Computed values

an isolated ZnO(0001) slab of 7 cation planes built from the P6_3mc wurtzite phase (2×2 supercell, 2 OH⁻ added on the face P points toward and 2 H⁺ on the opposite face, 1 substitutional Be_Zn per 36 Å² in the middle layers) was studied in PBEsol on r2SCAN+rVV10 geometries (remark: not checked against measurements), where its solution energy (taking up wurtzite BeO and giving off wurtzite ZnO) equals 0.698 eV per Be. an isolated slab with 6 metal-atom layers built from bulk P21/c ZrO2 in the (-111) orientation (clean surfaces, 1 Be substituting for Zr and 1 O vacancy per 44 Å² cell, dopants in the surface cation layer) was studied in LDA on r2SCAN+rVV10 geometries (remark: not checked against measurements), where its solution energy (taking up wurtzite BeO and giving off monoclinic ZrO2) equals 1.159 eV per Be and its change on doping in the vacuum-level step (face near the dopants minus far face) equals 0.23 eV.